DFT results

Q: What does r2SCAN meta-GGA give for a neutral O vacancy (site 1 of 5) in Ba4Hf3TiO12 in Amm2 (40-atom cell, from the pure elements) (remark: doubtful: it includes the strain energy of another functional's geometry)?
A: The E_form is 7.07 eV.

Q: What does PET-OMat-S (machine-learned potential) give for the (100) surface of HfFeNiSi₂ in I-4m2 (5.5 Å slab)?
A: The γ_surf is 2.30 J/m^2.